First-principles data

We ran r²SCAN on Al substituting for Ni in MnNiSn [F-43m] (1 in 8) and found that its DOS spin polarization near EF is -0.93 %, its net spin magnetization integrated over the cell is 29.74 Bohr magnetons and its maximum atom-resolved spin moment is 3.818 Bohr magnetons.
We ran EAM (force field) on Fe4Ni3Pt [I4/mmm] and found that its polycrystalline transverse sound velocity is 2.153 km/s and its θD^el is 320.3 K.
When the MgGa (112̄0) surface [P6̄m2, hexagonal] (film thickness 6.3 Å) is calculated with HSE12, the computed bandgap is 0.00 eV.
When the (10-10) surface of AuCrTe2 [R-3m] (6.8 Å film) is calculated with r²SCAN, the E_vac − EF is 5.02 eV.
When Ru3NiAl6 [Amm2] is calculated with PBEsol, the average volume per atom is 13.3 A^3/atom.
We ran r2SCAN+D3(BJ) on Pt₄SSe₅Te₂ [Pm, monoclinic] (remark: doubtful) and found that its mean density of states in a window of roughly ±0.4 eV centred on EF is 0.252 states/eV per atom.
We ran r²SCAN on Zr₂Pd₃PtSi₄ [C222, orthorhombic] and found that its formation enthalpy is -0.84 eV/atom.
We ran PBEsol+DMFT on Fe4Pt3Pd2 [C2/m] and found that its largest long-lived d-shell local moment in the paramagnetic state is 2.777 Bohr magnetons and its highest instantaneous on-site magnetic moment of the d electrons is 2.937 Bohr magnetons.
When a neutral S antisite on the Mn site (S(Mn)) (6-fold site) in Y₃Mn₃S₈ [R3̄m, rhombohedral] (supercell size: 28 atoms) is calculated with r²SCAN (remark: not the ground state), the mean density of states in a window of roughly ±0.4 eV centred on EF is 0.157 states/eV per atom, the DOS spin polarization near EF is 13.10 %, the net spin magnetization integrated over the cell is 24.85 Bohr magnetons and the maximum atom-resolved spin moment is 4.334 Bohr magnetons.
When the (110) surface of Y3ScAg2 [P4/mmm] (7.5 Å film) is calculated with HSE06, the computed bandgap is 0.00 eV.
When the SrSeO₃ (001) surface [P2₁/m, monoclinic] (film thickness 18.7 Å) is calculated with HSE06, the computed bandgap is 5.18 eV.
We ran r²SCAN on NbMo₂CrN₄ [P3m1, trigonal] and found that its mean density of states in a window of roughly ±0.4 eV centred on EF is 0.500 states/eV per atom.
We ran HSE06 on Ca₃FeN₃ [Cmcm, orthorhombic] (remark: doubtful) and found that its computed bandgap is 1.16 eV.
When FePt₂ [I4₁/amd, tetragonal] is calculated with PBEsol+SOC, the mean density of states in a window of roughly ±0.4 eV centred on EF is 0.893 states/eV per atom, the maximum atom-resolved spin moment is 2.952 Bohr magnetons and the maximum absolute m_orb over all atomic sites is 0.062 Bohr magnetons.
When a Ge atom occupying a P lattice site (Ge(P)) (site 2 of 5) in In₅AlP₅Sb [P3m1, trigonal] (1 of 15 replaced) is calculated with r2SCAN50, the computed width of the largest electronic gap close to EF is 1.010 eV and the computed HOMO-LUMO energy gap ΔEHL is 0.000 eV.
When the CaPSe₃ (100) surface [P2₁/c, monoclinic] (film thickness 11.3 Å) is calculated with r²SCAN, the electron affinity χ is 3.34 eV.
We ran PBEsol on a neutral Ti-on-Ta antisite in TiTa2NbMo4 [R-3m] (32-atom cell) and found that its mean density of states in a window of roughly ±0.4 eV centred on EF is 1.025 states/eV per atom.
We ran PET-OMat-S (machine-learned potential) on the Ba₅Sr₄Mg (110) surface [P4/mmm, tetragonal] (film thickness 12.3 Å) and found that its γ_surf is 0.26 J m⁻².
When the BaCaCdPAs (010) surface [Cmc2₁, orthorhombic] (film thickness 8.6 Å) is calculated with LDA, the electron affinity χ is 2.08 eV.
We ran HSE06+D3(BJ) on a neutral Hf antisite on the Zr site (Hf(Zr)) (site 2 of 2) in Hf₂Zr₂TiS₁₀ [Cm, monoclinic] (30-atom host supercell, chemical potentials taken from the elemental phases) (remark: doubtful: it includes the strain energy of another functional's geometry) and found that its formation energy E_f is -0.08 eV.
We ran HSE06 on the Fe₂ZnAl (100) surface [I4̄m2, tetragonal] (film thickness 5.4 Å) (remark: doubtful) and found that its E_vac − EF is 4.22 eV.
We ran PET-MAD-S 1.6 (machine-learned potential) on a 2D form of SnBiSe [P3m1, trigonal] (number of layers: 1) (remark: doubtful: it includes the strain energy of another functional's geometry) and found that its formation enthalpy is -0.18 eV/atom.
We ran PBEsol on a neutral N vacancy defect (Vac(N)) in anti-ReO3-type Na₃N (N-rich limit, 32-atom supercell) and found that its formation energy E_f is -0.37 eV.
We ran PBEsol on SnGe2STe2 [P3m1] and found that its computed width of the largest electronic gap close to EF is 0.334 eV and its computed HOMO-LUMO energy gap ΔEHL is 0.334 eV.